formula & symmetry & functional & result \\
\hline
WTeCl4 & P-1 & HSE06+D3(BJ) & compression modulus 13 GPa \\
rhombohedral In2Al3AsBi4 & No. 160 & HSE12s & calculated bandgap energy 0.00 eV \\